DFT results

TlBi2NbO6 (R3) by r2SCAN meta-GGA -> energy of formation -1.74 eV per atom
Tl2OsBr2Cl4 (No. 12) by r²SCAN+rVV10 -> energy of formation -0.87 eV per atom
La3MgPd8 (R3m) by r2SCAN meta-GGA -> energy of formation -0.77 eV per atom
V4WMn5 (No. 123) by r2SCAN meta-GGA -> energy of formation -0.12 eV per atom
Na2YAcSe4 (No. 10) by r²SCAN+rVV10 -> energy of formation -1.97 eV per atom
Ti5Ni2Zn4 (No. 55) by r2SCAN meta-GGA -> energy of formation -0.33 eV per atom
NiSe2O5 (No. 15) by r²SCAN+U -> energy of formation -0.99 eV per atom
Y2VIr4Ge3 (No. 115) by r2SCAN meta-GGA -> energy of formation -0.83 eV per atom
Ba2Mg4Zn3Al (No. 115) by r2SCAN meta-GGA -> energy of formation -0.10 eV per atom
ZrAu2Zn6 (No. 12) by r2SCAN meta-GGA -> energy of formation -0.21 eV per atom
TlCuScS3 (No. 11) by r2SCAN meta-GGA -> energy of formation -1.11 eV per atom
C8H8INO (P21/c) by r²SCAN+rVV10 -> energy of formation -0.14 eV per atom